Calculated properties

## bare W(110), C atom (in C4H10AlO; bonded to 3 H and Al) of reacted AlMe2(OiPr) (split into C4H10AlO (on W) and CH3 (on W)), coverage 0.88 per nm²
r²SCAN+rVV10 results
remark: other products may be lower
C–H bond length: 1.09 Å
C–Al bond length: 1.96 Å
z − z(top heavy atom of the adsorbate-free surface): 4.1 Å

## bare α-Al2O3 (0001) substrate, C atom (bonded to 3 H and N; one of 4 alike) of intact adsorbed Hf(NEtMe)4, coverage 0.73 per nm²
r²SCAN+rVV10 results
C–H bond length: 1.09 Å
C–N bond length: 1.48 Å
z − z(top heavy atom of the adsorbate-free surface): 2.8 Å

## 0.25 ML O(hcp)/Ru(0001)-(2×2), C atom (bonded to 3 H and C) of intact adsorbed EtSH, coverage 0.99 per nm²
r²SCAN+rVV10 results
C–H bond length: 1.09 Å
C-C bond distance: 1.51 Å
z − z(top heavy atom of the adsorbate-free surface): 2.6 Å

## Mo(110) surface with a 1/2 ML (2×1) oxygen overlayer in threefold sites, C atom (in C3H7Cl2Si; bonded to 3 H and C) of reacted Si(nPr)Cl3 (split into C3H7Cl2Si (on O) and Cl (on Mo)), coverage 0.89 per nm²
r²SCAN+rVV10 results
remark: other products may be lower
C–H bond length: 1.09 Å
C-C bond distance: 1.52 Å
z − z(top heavy atom of the adsorbate-free surface): 2.7 Å

## Si(111), with one H on each top Si atom, C atom (in C5H9O2; bonded to 3 H and C; one of 2 alike) of reacted acetylacetone (enol) (turned into C5H9O2 (with H from the slab, on Si)), coverage 0.87 per nm²
r²SCAN+rVV10 results
remark: other products may be lower
C–H bond length: 1.09 Å
C-C bond distance: 1.52 Å
z − z(top heavy atom of the adsorbate-free surface): 3.5 Å

## gaseous N,N'-diisopropyl-N'',N''-dimethylguanidine (Hguan), C atom (bonded to 3 H and C; C-C 1.52 Å; one of 2 alike), isolated molecule
r²SCAN+rVV10 results
C–H bond length: 1.09 Å

## (101) surface of α-cristobalite SiO2 with a single-silanol density of 4.9 nm⁻², C atom (in a molecule with no bond to the surface; bonded to H, 2 C and Ru; C-C 1.41 to 1.42 Å, C-Ru 2.22 Å; one of 6 alike) of intact adsorbed (benzene)(1,3-cyclohexadiene)ruthenium, coverage 0.61 per nm²
r²SCAN+rVV10 results
C–H bond length: 1.08 Å
z − z(top heavy atom of the adsorbate-free surface): 2.1 Å

## monoclinic ZrO2(-111) hydroxylated to 4.5 bridged OH groups/nm², C atom (in C6H17N2OZr; bonded to 3 H and C; one of 2 alike) of the adsorbed product of the step O-Zr(NEtMe)3* + H2O → O-Zr(NEtMe)2(OH)* + HNEtMe (earlier: Zr(NEtMe)4 binds at O-H and loses NEtMe as HNEtMe), coverage 0.75 per nm²
r²SCAN+rVV10 results
remark: the product may have lower forms
C–H bond length: 1.09 Å
C-C bond distance: 1.52 Å
z − z(top heavy atom of the adsorbate-free surface): 3.6 Å

## β-Ga2O3, carbon–hydrogen complex (C_O–H_i), charge -1, at a 3-fold site of O, Cs symmetry
r²SCAN results
d(C–H) at the defect: 1.082 Å
net integrated spin magnetization: 0 Bohr magnetons

## hydroxylated m-HfO2(-111) slab with 2.3 singly coordinated and 2.3 bridge-bonded OH groups per nm² of surface, C atom (in C12H30HfN3; bonded to 2 H, N and C; one of 5 alike) of the adsorbed product of the step O-H* + Hf(NEt2)4 → O-Hf(NEt2)3* + HNEt2, coverage 0.76 per nm²
r²SCAN+rVV10 results
remark: the product may have lower forms
C–H bond length: 1.10 Å
C–N bond length: 1.47 Å
C-C bond distance: 1.53 Å
z − z(top heavy atom of the adsorbate-free surface): 2.9 Å

## h-BN, carbon–hydrogen complex (C_N–H_i), at the measured lattice, charge 0, C3v symmetry
r²SCAN results
d(C–H) at the defect: 1.108 Å
net integrated spin magnetization: 0 Bohr magnetons

## bare NiAl(110) surface, C atom (bonded to H, 2 C and Hf; one of 5 alike) of intact adsorbed HfCp(NMe2)3, coverage 1.08 per nm²
r²SCAN+rVV10 results
C–H bond length: 1.08 Å
C-C bond distance: 1.42 Å
C–Hf bond length: 2.51 Å
z − z(top heavy atom of the adsorbate-free surface): 4.8 Å

## Ir(111) surface with a 1/4 ML (2×2) oxygen overlayer in fcc hollow sites, C atom (in C9H15Pt; bonded to 2 H and C, and to Ir of the surface) of the adsorbed product of the step Pt(MeCp)Me3 → C9H15Pt* + H* (Pt(MeCp)Me3 dissociates at a C-H bond of the ring's methyl), coverage 0.98 per nm²
r²SCAN+rVV10 results
remark: the product may have lower forms
C–H bond length: 1.09 Å
C-C bond distance: 1.47 Å
carbon–iridium bond distance to the surface: 2.14 Å
z − z(top heavy atom of the adsorbate-free surface): 1.1 Å

## bare Cu(111) surface, C atom (in C6H16NSi; bonded to 3 H and C; one of 4 alike) of reacted SiH3(NiPr2) (split into C6H16NSi (on Cu) and H (on Cu)), coverage 1.14 per nm²
r²SCAN+rVV10 results
remark: other products may be lower
C–H bond length: 1.09 Å
C-C bond distance: 1.53 Å
z − z(top heavy atom of the adsorbate-free surface): 5.3 Å

## gaseous pyrrole, C atom (bonded to H and 2 C; one of 2 alike), isolated molecule
r²SCAN+rVV10 results
C–H bond length: 1.08 Å
smallest bond length d(C–C): 1.37 Å
longest C–C bond length: 1.42 Å

## NH2/H-terminated AlN(10-10) (one NH2 on each top-layer Al, one H on each top-layer N), C atom (in C3H9AlNO; bonded to 3 H and C; one of 2 alike) of the adsorbed product of the step N-AlMe(OiPr)* + NH3 → N-Al(NH2)(OiPr)* + CH4 (earlier: AlMe2(OiPr) monomer binds at N-H and loses Me as CH4), coverage 1.08 per nm²
r²SCAN+rVV10 results
remark: the product may have lower forms
C–H bond length: 1.09 Å
C-C bond distance: 1.52 Å
z − z(top heavy atom of the adsorbate-free surface): 2.4 Å

## bare Rh(111) surface, C atom (bonded to H and 2 C, and to 2 Rh of the surface) of intact adsorbed Ru(EtCp)2, coverage 1.01 per nm²
r²SCAN+rVV10 results
remark: partly dissociated, with a bond stretched by over 18%
C–H bond length: 1.15 Å
smallest bond length d(C–C): 1.44 Å
longest C–C bond length: 1.47 Å
shortest C–Rh bond length to the surface: 2.18 Å
maximum C–Rh bond distance to the substrate: 2.24 Å
z − z(top heavy atom of the adsorbate-free surface): 1.8 Å

## β-Si3N4 (0001) facet functionalized with NH2 at 6.0/nm² and NH at 6.0/nm², C atom (in C5H7O2, which has no bond to the surface; bonded to 3 H and C; one of 2 alike) of reacted acetylacetone (enol) (split into C5H7O2 (with no bond to the surface) and H (on N)), coverage 0.67 per nm²
r²SCAN+rVV10 results
remark: other products may be lower
C–H bond length: 1.09 Å
C-C bond distance: 1.52 Å
z − z(top heavy atom of the adsorbate-free surface): 3.7 Å

## bare CoSi2(111), ending in a Si-Co-Si trilayer, C atom (bonded to H, N and C) of intact adsorbed pyrrole, coverage 0.91 per nm²
r²SCAN+rVV10 results
C–H bond length: 1.08 Å
C–N bond length: 1.33 Å
C-C bond distance: 1.40 Å
z − z(top heavy atom of the adsorbate-free surface): 3.0 Å

## clean amorphous InGaZnO4 surface, C atom (bonded to 3 H and C; C-C 1.52 Å) of intact adsorbed AlMe2(OiPr), coverage 0.86 per nm²
r²SCAN+rVV10 results
remark: one small patch, and a learned potential made the glass
C–H bond length: 1.09 Å
z − z(top heavy atom of the adsorbate-free surface): 1.5 Å

## bare, unpassivated (001) surface of the C54 polymorph of TiSi2, C atom (bonded to 2 H, O and C) of intact adsorbed EtOH, coverage 0.64 per nm²
r²SCAN+rVV10 results
remark: the thin slab distorts; the surface is metastable, as it has a lower form
C–H bond length: 1.09 Å
C–O bond length: 1.45 Å
C-C bond distance: 1.51 Å
z − z(top heavy atom of the adsorbate-free surface): 3.2 Å

## gaseous diethylselenium (SeEt2), C atom (bonded to 2 H, C and Se; one of 2 alike), isolated molecule
r²SCAN+rVV10 results
C–H bond length: 1.09 Å
C-C bond distance: 1.52 Å
C–Se bond length: 1.96 Å

## gaseous methylsilane (SiH3Me), C atom (bonded to 3 H and Si), isolated molecule
r²SCAN+rVV10 results
C–H bond length: 1.09 Å
C–Si bond length: 1.87 Å

## gaseous ethoxytrimethylsilane (SiMe3(OEt)), C atom (bonded to 2 H, O and C), isolated molecule
r²SCAN+rVV10 results
C–H bond length: 1.10 Å
C–O bond length: 1.42 Å
C-C bond distance: 1.51 Å